DFT results

Q: What does r²SCAN give for AgBO2 (space group Cc)?
A: The bulk modulus B is 25 GPa.

Q: What does r2SCAN+rVV10 give for CoSn3 (space group Cmce) (no spin)?
A: The bulk modulus B is 88 GPa.

Q: What does r²SCAN give for Rb2Mo3O10 (rubidium trimolybdate) (space group C2/c)?
A: The bulk modulus B is 23 GPa.

Q: What does r²SCAN give for rock-salt CaTe (space group Fm-3m)?
A: The bulk modulus B is 40 GPa.
As measured, it has a bulk modulus of 41.8 GPa (rocksalt).

Task: estimate the r²SCAN result for ScMn6AlGe5 (space group P-6m2).
Answer: bulk modulus B 101 GPa

Task: estimate the r²SCAN result for CaBeSi2As4 (space group I-4).
Answer: bulk modulus B 63 GPa

Task: estimate the r²SCAN result for Rb2KAlO3 (space group Cmme).
Answer: bulk modulus B 60 GPa

Task: estimate the r²SCAN result for Zr3GaO (space group Cmcm).
Answer: bulk modulus B 153 GPa

Task: estimate the r2SCAN+rVV10 result for Pb5ZrTi4O15 (PZT 20/80) (space group Cmm2).
Answer: bulk modulus B 106 GPa

Task: estimate the r²SCAN result for rhombohedral dichromium triselenide.
Answer: bulk modulus B 62 GPa

Q: What does r²SCAN give for Zr2NiGe (space group P21/m)?
A: The bulk modulus B is 140 GPa.

Q: What does r²SCAN give for SnSiO4 (space group I-4)?
A: The bulk modulus B is 20 GPa.